Crystal; System; Method; Remark; Result
amorphous In-Zn-O with In:Zn = 1:2; Zn atom (bonded to 5 O at 2.00 to 2.23 Å), defect-free, quenched sample 4; HSE06 on r²SCAN geometries; "such values missed their lab check; a learned potential made the glass"; ⁶⁷Zn NMR quadrupolar coupling parameter C_Q 11.4 MHz
amorphous multicomponent oxide with In, Ga and Zn cations in a mole ratio of 2:1:2; "Zn atom (bonded to 3 O; to 4 O without the defect; 1.46 Å from the defect) at an O vacancy (charge 0; the missing O was bonded to 1 In and 3 Zn; nearest metals Zn at 1.5 Å, In at 1.9 Å, Zn at 2.3 Å, Zn at 2.5 Å and Zn at 3.7 Å)"; r2SCAN meta-GGA; "such values missed their lab check; a learned potential made the glass; the sign means little, as η is near 1"; "⁶⁷Zn NMR quadrupolar coupling parameter C_Q 18.2 MHz; quadrupolar asymmetry parameter ηQ 0.91"
amorphous multicomponent oxide with In, Ga and Zn cations in a mole ratio of 1:3:6; Zn atom (bonded to 4 O at 1.92 to 1.99 Å), defect-free, quenched sample 5; r2SCAN meta-GGA; "such values missed their lab check; a learned potential made the glass"; "⁶⁷Zn NMR quadrupolar coupling parameter C_Q -18.4 MHz; quadrupolar asymmetry parameter ηQ 0.66"
amorphous In-Zn-O with In:Zn = 1:3; "Zn atom (bonded to 4 O; 3.92 Å from the defect) at an O vacancy with one H 3.2 Å away (charge -1; as H on metal; the missing O was bonded to 4 Zn; the metals nearest to the vacant site are Zn at 1.5 Å, Zn at 1.6 Å, Zn at 2.0 Å, Zn at 2.7 Å and Zn at 3.2 Å)"; HSE06 on r²SCAN geometries; "such values missed their lab check; a learned potential made the glass; it may ionize in a larger cell; metals trap two of the electrons, and in HSE06 such forms are almost never as stable as charge +1"; ⁶⁷Zn NMR quadrupolar coupling parameter C_Q 19.4 MHz